Relaxed structures from a DFT study of Cl on C's site at the Si core of the Frank partial of vacancy type in SiC (P63mc)

They can include metastable forms and reference structures, such as a clean host or a free molecule. Learned potentials proposed many of the starting structures, and made any amorphous part.

The defect in the perfect supercell (C383ClSi384, charge +3), relaxed in r2SCAN:
768
Lattice="15.992 -20.1532 0 15.992 20.1532 0 0 0 12.3107" pbc="T T T"
C 17.769 -15.739 0.001
Si 15.991 -15.1 0
C 10.661 -13.225 0
C 15.992 -13.224 0.001
C 21.324 -13.222 -0.001
Si 14.212 -12.587 0
Si 19.549 -12.588 -0.001
C 8.885 -10.701 0
C 14.215 -10.699 0
C 19.546 -10.7 0
Si 10.661 -10.075 0
Si 15.992 -10.072 0
Si 21.323 -10.074 0
C 10.662 -8.188 0
C 15.992 -8.187 0
C 21.322 -8.188 0
Si 7.114 -7.564 -0.001
Si 12.44 -7.556 0
Si 17.769 -7.555 0
Si 23.097 -7.558 0
C 7.112 -5.665 -0.001
C 12.44 -5.663 0
C 17.769 -5.662 0
C 23.098 -5.663 0
Si 10.667 -5.04 0
Si 15.993 -5.038 0
Si 21.319 -5.039 0
Si 26.644 -5.045 0
C 5.336 -3.155 0.001
C 10.665 -3.151 0
C 15.993 -3.151 0
C 21.321 -3.151 0
C 26.651 -3.152 0
Si 8.895 -2.522 -0.001
Si 14.218 -2.519 0
Si 19.543 -2.519 0
Si 24.865 -2.521 0
C 14.216 -0.625 0
C 19.544 -0.625 0
C 24.872 -0.626 0.001
Si 10.674 0 -0.001
Si 15.994 -0.001 0
Si 21.317 -0.001 0
Si 26.634 0.003 0
C 10.665 1.888 -0.001
C 15.993 1.887 0
C 21.321 1.887 0
C 26.648 1.888 -0.001
Si 12.445 2.519 0
Si 17.768 2.517 0
Si 23.092 2.52 0
C 7.111 4.417 -0.001
C 12.44 4.413 0
C 17.769 4.412 0
C 23.099 4.414 0
C 28.428 4.417 -0.001
Si 10.666 5.038 -0.001
Si 15.992 5.034 0
Si 21.319 5.036 0
Si 26.644 5.044 0
C 10.662 6.926 0
C 15.992 6.924 0
C 21.323 6.925 0
Si 8.887 7.559 0
Si 14.215 7.551 0
Si 19.546 7.551 0
Si 24.873 7.559 0
C 14.214 9.448 0
C 19.547 9.448 -0.001
C 8.884 9.452 0
Si 10.66 10.072 0
Si 15.991 10.061 -0.001
Si 21.325 10.067 -0.001
C 10.659 11.963 0
Si 12.433 12.585 -0.001
C 12.436 14.488 0
Si 15.072 -17.613 1.539
C 15.103 -15.738 1.539
Si 13.317 -15.104 1.539
Si 18.661 -15.1 1.539
C 13.326 -13.225 1.539
C 18.657 -13.225 1.539
Si 11.546 -12.591 1.539
Si 16.881 -12.586 1.539
C 11.55 -10.7 1.539
C 16.881 -10.699 1.539
C 22.211 -10.699 1.539
Si 7.997 -10.08 1.539
Si 13.326 -10.073 1.539
Si 18.658 -10.072 1.539
C 7.998 -8.19 1.539
C 13.327 -8.188 1.539
C 18.657 -8.188 1.539
C 23.987 -8.189 1.539
Si 9.777 -7.559 1.539
Si 15.104 -7.555 1.539
Si 20.433 -7.556 1.539
Si 25.761 -7.561 1.539
C 9.776 -5.664 1.539
C 15.104 -5.662 1.539
C 20.433 -5.663 1.539
C 25.763 -5.664 1.539
Si 8.005 -5.045 1.539
Si 13.329 -5.039 1.539
Si 18.656 -5.038 1.539
Si 23.982 -5.041 1.539
C 2.686 -3.182 1.538
C 8.001 -3.152 1.539
C 13.329 -3.151 1.539
C 18.657 -3.151 1.539
C 23.986 -3.151 1.539
C 29.317 -3.147 1.539
Si 6.236 -2.527 1.539
Si 11.556 -2.52 1.539
Si 16.88 -2.519 1.539
Si 22.204 -2.52 1.539
Si 27.524 -2.523 1.539
Cl 0.889 -0.634 1.538
C 6.232 -0.625 1.539
C 11.553 -0.625 1.539
C 16.88 -0.625 1.539
C 22.208 -0.625 1.539
C 27.539 -0.625 1.539
Si 8.022 0.003 1.539
Si 13.332 -0.001 1.539
Si 18.655 -0.001 1.539
Si 23.977 0 1.539
Si 29.287 0.019 1.539
Si 3.052 0.137 1.539
C 2.68 1.914 1.539
C 8.003 1.889 1.539
C 13.329 1.887 1.539
C 18.657 1.887 1.539
C 23.985 1.888 1.539
C 29.311 1.891 1.539
Si 9.786 2.522 1.539
Si 15.106 2.517 1.539
Si 20.431 2.518 1.539
Si 25.753 2.524 1.539
Si 4.496 2.566 1.539
C 4.449 4.432 1.539
C 9.775 4.414 1.539
C 15.104 4.412 1.539
C 20.434 4.413 1.539
C 25.763 4.415 1.539
Si 8.005 5.044 1.539
Si 13.329 5.035 1.539
Si 18.656 5.034 1.539
Si 23.982 5.039 1.539
C 7.997 6.928 1.539
C 13.326 6.924 1.539
C 18.658 6.924 1.539
C 23.988 6.926 1.539
Si 16.881 7.549 1.539
Si 6.224 7.564 1.539
Si 11.551 7.554 1.539
Si 22.21 7.554 1.539
C 11.548 9.45 1.539
C 16.881 9.448 1.539
C 22.212 9.45 1.539
Si 7.996 10.077 1.539
Si 13.324 10.065 1.539
Si 18.659 10.061 1.539
C 13.323 11.959 1.539
C 18.66 11.958 1.539
Si 15.097 12.568 1.539
Si 20.445 12.573 1.539
C 15.099 14.475 1.539
C 20.451 14.475 1.539
Si 18.684 15.04 1.539
Si 13.315 15.098 1.539
Si 16.881 17.213 1.539
C 15.985 -18.239 3.088
Si 17.784 -17.613 3.1
C 17.769 -15.739 3.077
Si 15.991 -15.1 3.078
C 10.66 -13.225 3.078
C 15.992 -13.224 3.077
C 21.324 -13.222 3.079
Si 14.212 -12.587 3.078
Si 19.549 -12.588 3.079
C 8.885 -10.701 3.078
C 14.215 -10.699 3.078
C 19.546 -10.699 3.078
Si 10.661 -10.075 3.078
Si 15.992 -10.071 3.078
Si 21.323 -10.074 3.078
C 10.662 -8.188 3.078
C 15.992 -8.187 3.078
C 21.322 -8.188 3.078
Si 7.114 -7.564 3.079
Si 12.44 -7.556 3.078
Si 17.769 -7.555 3.078
Si 23.097 -7.558 3.078
C 7.112 -5.665 3.078
C 12.44 -5.663 3.078
C 17.769 -5.662 3.078
C 23.098 -5.663 3.078
Si 5.344 -5.053 3.082
Si 10.667 -5.04 3.078
Si 15.993 -5.038 3.078
Si 21.319 -5.039 3.078
Si 26.644 -5.045 3.078
C 5.336 -3.154 3.076
C 10.665 -3.151 3.078
C 15.993 -3.151 3.078
C 21.321 -3.151 3.078
C 26.651 -3.152 3.078
Si 3.574 -2.543 3.09
Si 8.895 -2.522 3.079
Si 14.218 -2.519 3.078
Si 19.543 -2.519 3.078
Si 24.865 -2.521 3.078
C 3.58 -0.63 3.093
C 8.891 -0.625 3.079
C 14.216 -0.625 3.078
C 19.544 -0.625 3.078
C 24.871 -0.626 3.077
C 30.179 -0.63 3.089
Si 5.398 0.007 3.098
Si 10.674 0 3.078
Si 15.994 -0.001 3.078
Si 21.317 -0.001 3.078
Si 26.634 0.003 3.078
C 5.342 1.892 3.08
C 10.665 1.888 3.078
C 15.993 1.887 3.078
C 21.321 1.887 3.078
C 26.648 1.888 3.078
Si 7.132 2.529 3.081
Si 12.445 2.519 3.078
Si 17.768 2.517 3.078
Si 23.092 2.52 3.078
Si 28.41 2.532 3.082
C 7.112 4.417 3.078
C 12.44 4.413 3.078
C 17.769 4.412 3.078
C 23.099 4.414 3.078
C 28.428 4.417 3.078
Si 10.666 5.038 3.078
Si 15.993 5.033 3.078
Si 21.319 5.036 3.078
Si 26.644 5.044 3.078
Si 5.343 5.053 3.084
C 10.662 6.926 3.078
C 15.992 6.924 3.078
C 21.323 6.925 3.078
Si 8.887 7.559 3.078
Si 14.215 7.551 3.078
Si 19.546 7.551 3.078
Si 24.873 7.559 3.078
C 14.214 9.448 3.078
C 19.547 9.448 3.078
C 8.884 9.452 3.078
Si 10.66 10.072 3.078
Si 15.991 10.061 3.079
Si 21.325 10.067 3.079
C 10.659 11.963 3.078
C 15.991 11.957 3.079
C 21.326 11.96 3.08
Si 12.433 12.585 3.078
Si 17.771 12.567 3.081
C 12.436 14.488 3.078
C 17.77 14.475 3.08
Si 15.979 15.039 3.098
C 15.98 16.97 3.095
Si 14.192 17.61 3.084
Si 31.791 0.135 3.4
C 15.1 -15.721 4.62
Si 13.313 -15.098 4.619
Si 18.663 -15.103 4.62
C 13.325 -13.221 4.617
C 18.657 -13.225 4.616
Si 11.545 -12.589 4.617
Si 16.881 -12.586 4.617
C 11.55 -10.699 4.617
C 16.88 -10.699 4.616
C 22.211 -10.699 4.617
Si 7.997 -10.079 4.617
Si 13.326 -10.073 4.617
Si 18.658 -10.072 4.617
C 7.998 -8.19 4.617
C 13.327 -8.187 4.617
C 18.657 -8.188 4.617
C 23.987 -8.189 4.617
Si 9.777 -7.559 4.617
Si 15.104 -7.555 4.617
Si 20.433 -7.556 4.617
Si 25.761 -7.561 4.617
C 9.776 -5.664 4.617
C 15.104 -5.662 4.617
C 20.433 -5.663 4.617
C 25.763 -5.664 4.617
Si 8.004 -5.044 4.618
Si 13.329 -5.039 4.617
Si 18.656 -5.038 4.617
Si 23.982 -5.041 4.617
C 8 -3.153 4.616
C 13.329 -3.151 4.617
C 18.657 -3.151 4.617
C 23.986 -3.151 4.617
C 29.315 -3.155 4.619
C 2.665 -3.147 4.616
Si 6.234 -2.527 4.622
Si 11.556 -2.52 4.617
Si 16.88 -2.519 4.617
Si 22.204 -2.52 4.617
Si 27.525 -2.528 4.619
C 0.89 -0.629 4.64
C 6.235 -0.629 4.628
C 11.553 -0.625 4.617
C 16.88 -0.625 4.616
C 22.208 -0.626 4.616
C 27.522 -0.629 4.62
Si 2.68 0.019 4.634
Si 8.02 0.001 4.622
Si 13.332 -0.001 4.617
Si 18.655 -0.001 4.616
Si 23.977 0 4.617
C 2.669 1.891 4.621
C 8.002 1.888 4.619
C 13.329 1.887 4.617
C 18.657 1.887 4.617
C 23.984 1.888 4.617
C 29.31 1.892 4.621
Si 4.459 2.532 4.623
Si 9.785 2.522 4.618
Si 15.106 2.517 4.617
Si 20.431 2.518 4.617
Si 25.752 2.524 4.618
C 4.444 4.417 4.616
C 9.775 4.414 4.617
C 15.104 4.412 4.617
C 20.434 4.413 4.617
C 25.763 4.415 4.617
Si 8.004 5.043 4.619
Si 13.329 5.035 4.617
Si 18.656 5.034 4.617
Si 23.982 5.039 4.617
C 7.997 6.928 4.617
C 13.327 6.925 4.617
C 18.658 6.924 4.617
C 23.988 6.926 4.617
Si 16.881 7.55 4.617
Si 6.223 7.564 4.618
Si 11.551 7.554 4.617
Si 22.209 7.555 4.617
C 11.548 9.45 4.617
C 16.881 9.448 4.617
C 22.212 9.45 4.617
Si 7.996 10.077 4.617
Si 13.324 10.066 4.617
Si 18.659 10.064 4.618
C 13.323 11.959 4.617
C 18.659 11.958 4.619
Si 15.097 12.571 4.623
Si 20.438 12.585 4.618
C 15.094 14.474 4.63
C 20.435 14.488 4.616
Si 13.314 15.099 4.621
Si 18.663 15.097 4.622
Si 16.884 17.609 4.633
Si 15.075 -17.586 4.653
Si 29.263 0.008 4.654
C 15.989 -18.261 6.16
Si 17.771 -17.619 6.164
C 17.768 -15.736 6.155
Si 15.994 -15.096 6.161
C 10.66 -13.224 6.155
C 15.992 -13.22 6.156
C 21.323 -13.225 6.155
Si 14.213 -12.586 6.156
Si 19.549 -12.589 6.156
C 8.885 -10.701 6.156
C 14.215 -10.698 6.155
C 19.546 -10.7 6.155
Si 10.661 -10.075 6.156
Si 15.992 -10.071 6.155
Si 21.323 -10.074 6.156
C 10.662 -8.188 6.156
C 15.992 -8.187 6.155
C 21.322 -8.188 6.155
Si 7.111 -7.562 6.156
Si 12.44 -7.556 6.155
Si 17.769 -7.555 6.155
Si 23.097 -7.558 6.155
C 7.109 -5.664 6.155
C 12.44 -5.663 6.155
C 17.769 -5.662 6.155
C 23.098 -5.663 6.155
Si 5.338 -5.047 6.157
Si 10.666 -5.04 6.156
Si 15.993 -5.038 6.155
Si 21.319 -5.039 6.155
Si 26.644 -5.046 6.157
C 5.332 -3.152 6.155
C 10.664 -3.151 6.155
C 15.993 -3.151 6.155
C 21.321 -3.151 6.155
C 26.649 -3.153 6.156
Si 3.565 -2.524 6.161
Si 8.894 -2.522 6.157
Si 14.218 -2.519 6.155
Si 19.543 -2.519 6.155
Si 24.865 -2.522 6.156
C 3.556 -0.625 6.154
C 8.891 -0.626 6.158
C 14.217 -0.625 6.155
C 19.544 -0.625 6.155
C 24.867 -0.626 6.156
C 30.2 -0.625 6.16
Si 5.345 0.004 6.161
Si 10.673 -0.001 6.157
Si 15.994 -0.002 6.155
Si 21.316 -0.001 6.155
Si 26.63 0.002 6.162
Si 31.967 0.008 6.201
C 5.335 1.888 6.156
C 10.665 1.887 6.156
C 15.993 1.887 6.155
C 21.32 1.887 6.155
C 26.646 1.888 6.156
Si 7.12 2.524 6.157
Si 12.445 2.519 6.156
Si 17.769 2.517 6.155
Si 23.092 2.52 6.155
Si 28.41 2.532 6.163
C 7.109 4.415 6.155
C 12.44 4.413 6.156
C 17.769 4.412 6.155
C 23.098 4.414 6.155
C 28.427 4.419 6.156
Si 5.338 5.046 6.157
Si 10.666 5.038 6.156
Si 15.993 5.034 6.155
Si 21.319 5.036 6.155
Si 26.644 5.045 6.156
C 10.662 6.926 6.156
C 15.992 6.924 6.155
C 21.323 6.925 6.156
Si 8.887 7.559 6.156
Si 14.216 7.552 6.156
Si 19.546 7.552 6.156
Si 24.873 7.559 6.156
C 14.215 9.449 6.155
C 19.547 9.449 6.156
C 8.884 9.452 6.156
Si 10.66 10.072 6.156
Si 15.992 10.064 6.157
Si 21.324 10.07 6.156
C 10.659 11.963 6.156
C 15.993 11.959 6.157
C 21.324 11.963 6.156
Si 12.432 12.586 6.157
Si 17.77 12.583 6.157
C 12.434 14.487 6.157
C 17.768 14.488 6.155
Si 15.99 15.097 6.162
C 15.987 16.997 6.156
Si 14.205 17.625 6.16
Si 15.089 -17.616 7.695
C 15.101 -15.732 7.694
Si 13.319 -15.102 7.694
Si 18.663 -15.104 7.694
C 13.326 -13.222 7.694
C 18.657 -13.224 7.694
Si 11.546 -12.59 7.694
Si 16.882 -12.584 7.694
C 11.55 -10.699 7.694
C 16.881 -10.697 7.694
C 22.211 -10.7 7.694
Si 7.997 -10.079 7.694
Si 13.326 -10.072 7.694
Si 18.658 -10.072 7.694
C 7.997 -8.189 7.694
C 13.327 -8.187 7.694
C 18.657 -8.187 7.694
C 23.986 -8.189 7.694
Si 9.776 -7.558 7.694
Si 15.104 -7.555 7.694
Si 20.433 -7.555 7.694
Si 25.76 -7.562 7.694
C 9.774 -5.663 7.694
C 15.105 -5.662 7.694
C 20.434 -5.663 7.694
C 25.761 -5.665 7.694
Si 8.002 -5.043 7.694
Si 13.33 -5.039 7.694
Si 18.656 -5.038 7.694
Si 23.981 -5.042 7.694
C 2.666 -3.152 7.694
C 7.998 -3.151 7.694
C 13.329 -3.151 7.694
C 18.657 -3.151 7.694
C 23.985 -3.152 7.694
C 29.314 -3.154 7.694
Si 6.23 -2.523 7.694
Si 11.556 -2.52 7.694
Si 16.88 -2.519 7.694
Si 22.204 -2.52 7.694
Si 27.53 -2.524 7.694
C 0.897 -0.632 7.694
C 6.222 -0.626 7.694
C 11.554 -0.626 7.694
C 16.881 -0.625 7.694
C 22.206 -0.626 7.694
C 27.533 -0.626 7.694
Si 2.676 0.006 7.694
Si 8.008 0.001 7.694
Si 13.333 -0.001 7.694
Si 18.656 -0.001 7.694
Si 23.974 0 7.694
Si 29.295 0.006 7.695
C 2.666 1.889 7.694
C 8 1.887 7.694
C 13.329 1.887 7.694
C 18.657 1.887 7.694
C 23.983 1.888 7.694
C 29.313 1.891 7.694
Si 4.451 2.528 7.694
Si 9.782 2.521 7.694
Si 15.107 2.517 7.694
Si 20.431 2.518 7.694
Si 25.75 2.524 7.694
C 4.443 4.415 7.694
C 9.774 4.413 7.694
C 15.104 4.412 7.694
C 20.434 4.412 7.694
C 25.762 4.415 7.694
Si 8.002 5.041 7.694
Si 13.329 5.035 7.694
Si 18.656 5.034 7.694
Si 23.981 5.04 7.694
C 7.997 6.927 7.694
C 13.327 6.925 7.694
C 18.658 6.924 7.694
C 23.987 6.927 7.694
Si 6.223 7.562 7.694
Si 11.551 7.555 7.694
Si 16.881 7.55 7.694
Si 22.209 7.555 7.694
C 16.882 9.448 7.694
C 11.549 9.451 7.694
C 22.212 9.451 7.694
Si 7.995 10.076 7.694
Si 13.325 10.068 7.694
Si 18.658 10.067 7.694
C 13.325 11.961 7.694
C 18.658 11.962 7.694
Si 15.1 12.582 7.694
Si 20.437 12.588 7.694
C 15.1 14.485 7.694
C 20.435 14.488 7.694
Si 13.319 15.103 7.694
Si 18.663 15.103 7.694
Si 16.884 17.619 7.694
C 15.989 -18.261 9.229
Si 17.771 -17.619 9.225
C 17.768 -15.736 9.233
Si 15.993 -15.096 9.227
C 10.66 -13.225 9.233
C 15.992 -13.22 9.232
C 21.323 -13.225 9.233
Si 14.213 -12.586 9.232
Si 19.549 -12.589 9.232
C 8.885 -10.701 9.233
C 14.215 -10.698 9.233
C 19.546 -10.7 9.233
Si 10.661 -10.075 9.233
Si 15.992 -10.071 9.233
Si 21.323 -10.074 9.233
C 10.662 -8.188 9.233
C 15.992 -8.187 9.233
C 21.322 -8.188 9.233
Si 7.111 -7.562 9.233
Si 12.44 -7.556 9.233
Si 17.769 -7.555 9.233
Si 23.097 -7.558 9.233
C 7.109 -5.664 9.233
C 12.44 -5.663 9.233
C 17.769 -5.662 9.233
C 23.098 -5.663 9.233
Si 5.338 -5.047 9.231
Si 10.666 -5.04 9.233
Si 15.993 -5.038 9.233
Si 21.319 -5.039 9.233
Si 26.644 -5.046 9.232
C 5.332 -3.152 9.233
C 10.664 -3.151 9.233
C 15.993 -3.151 9.233
C 21.321 -3.151 9.233
C 26.649 -3.153 9.232
Si 3.565 -2.524 9.227
Si 8.894 -2.522 9.232
Si 14.218 -2.519 9.233
Si 19.543 -2.519 9.233
Si 24.865 -2.522 9.233
C 3.556 -0.625 9.235
C 8.891 -0.626 9.23
C 14.217 -0.625 9.233
C 19.544 -0.625 9.233
C 24.867 -0.626 9.232
C 30.2 -0.625 9.229
Si 5.345 0.004 9.228
Si 10.673 -0.001 9.232
Si 15.994 -0.001 9.233
Si 21.317 -0.001 9.233
Si 26.63 0.002 9.227
Si 31.967 0.008 9.187
C 5.335 1.888 9.232
C 10.665 1.887 9.232
C 15.993 1.887 9.233
C 21.32 1.887 9.233
C 26.646 1.888 9.232
Si 7.12 2.524 9.231
Si 12.445 2.519 9.233
Si 17.769 2.517 9.233
Si 23.091 2.52 9.233
Si 28.41 2.532 9.226
C 7.109 4.415 9.233
C 12.44 4.413 9.233
C 17.769 4.412 9.233
C 23.098 4.414 9.233
C 28.427 4.419 9.232
Si 5.338 5.046 9.231
Si 10.666 5.038 9.232
Si 15.993 5.034 9.233
Si 21.319 5.036 9.233
Si 26.644 5.045 9.233
C 10.662 6.926 9.233
C 15.992 6.924 9.233
C 21.323 6.925 9.233
Si 8.887 7.559 9.232
Si 14.216 7.552 9.233
Si 19.546 7.552 9.233
Si 24.873 7.559 9.233
C 14.215 9.449 9.233
C 19.547 9.449 9.232
C 8.884 9.452 9.233
Si 10.66 10.072 9.233
Si 15.992 10.064 9.232
Si 21.324 10.07 9.233
C 10.659 11.963 9.233
C 15.993 11.959 9.231
C 21.324 11.963 9.233
Si 12.432 12.586 9.232
Si 17.77 12.583 9.232
C 12.434 14.487 9.232
C 17.768 14.488 9.233
Si 15.99 15.097 9.227
C 15.987 16.997 9.232
Si 14.205 17.624 9.228
Si 15.075 -17.586 10.736
C 0.889 -0.629 10.749
Si 29.264 0.008 10.735
C 15.1 -15.721 10.768
Si 13.313 -15.098 10.77
Si 18.663 -15.103 10.768
C 13.325 -13.221 10.772
C 18.657 -13.225 10.772
Si 11.545 -12.589 10.772
Si 16.881 -12.586 10.771
C 11.55 -10.699 10.772
C 16.88 -10.699 10.772
C 22.211 -10.699 10.771
Si 7.997 -10.079 10.771
Si 13.326 -10.073 10.772
Si 18.658 -10.072 10.772
C 7.998 -8.19 10.771
C 13.327 -8.187 10.772
C 18.657 -8.188 10.772
C 23.987 -8.189 10.772
Si 9.777 -7.559 10.771
Si 15.104 -7.555 10.772
Si 20.433 -7.556 10.772
Si 25.761 -7.561 10.772
C 9.776 -5.664 10.772
C 15.104 -5.662 10.772
C 20.433 -5.663 10.772
C 25.763 -5.664 10.772
Si 8.004 -5.044 10.77
Si 13.329 -5.039 10.772
Si 18.656 -5.038 10.772
Si 23.982 -5.041 10.772
C 8 -3.153 10.772
C 13.329 -3.151 10.772
C 18.657 -3.151 10.772
C 23.986 -3.151 10.772
C 29.315 -3.155 10.769
C 2.665 -3.146 10.772
Si 6.234 -2.528 10.766
Si 11.556 -2.52 10.771
Si 16.88 -2.519 10.772
Si 22.204 -2.52 10.772
Si 27.526 -2.527 10.769
C 6.235 -0.629 10.76
C 11.553 -0.625 10.771
C 16.88 -0.625 10.772
C 22.208 -0.625 10.772
C 27.522 -0.629 10.768
Si 2.68 0.019 10.754
Si 8.02 0.002 10.767
Si 13.332 -0.001 10.771
Si 18.655 -0.001 10.772
Si 23.977 0 10.772
C 2.669 1.891 10.768
C 8.002 1.888 10.77
C 13.329 1.887 10.772
C 18.657 1.887 10.772
C 23.984 1.888 10.772
C 29.311 1.892 10.768
Si 4.459 2.532 10.765
Si 9.785 2.522 10.77
Si 15.106 2.517 10.772
Si 20.431 2.518 10.772
Si 25.752 2.524 10.771
C 4.444 4.417 10.772
C 9.775 4.414 10.771
C 15.104 4.412 10.772
C 20.434 4.413 10.772
C 25.763 4.415 10.772
Si 8.004 5.043 10.77
Si 13.329 5.035 10.771
Si 18.656 5.034 10.772
Si 23.982 5.039 10.772
C 7.997 6.928 10.771
C 13.327 6.925 10.772
C 18.657 6.924 10.772
C 23.988 6.926 10.772
Si 16.881 7.55 10.771
Si 6.223 7.564 10.77
Si 11.551 7.554 10.771
Si 22.209 7.555 10.771
C 11.548 9.45 10.772
C 16.881 9.448 10.771
C 22.212 9.45 10.771
Si 7.996 10.077 10.771
Si 13.324 10.066 10.771
Si 18.659 10.064 10.77
C 13.323 11.959 10.771
C 18.659 11.958 10.77
Si 15.097 12.571 10.766
Si 20.438 12.585 10.771
C 15.094 14.475 10.759
C 20.435 14.488 10.772
Si 13.314 15.099 10.768
Si 18.663 15.097 10.766
Si 16.884 17.609 10.755
Si 31.791 0.135 11.989
C 15.985 -18.239 12.301
Si 17.784 -17.613 12.288
Si 5.344 -5.053 12.306
Si 3.574 -2.543 12.299
C 3.58 -0.63 12.295
C 8.891 -0.625 12.309
C 30.18 -0.63 12.299
Si 5.398 0.008 12.29
C 5.342 1.892 12.308
Si 7.132 2.529 12.308
Si 28.41 2.532 12.306
Si 5.343 5.053 12.304
C 15.991 11.958 12.309
C 21.326 11.96 12.309
Si 17.771 12.568 12.307
C 17.77 14.475 12.308
Si 15.979 15.039 12.29
C 15.98 16.97 12.293
Si 14.192 17.61 12.304
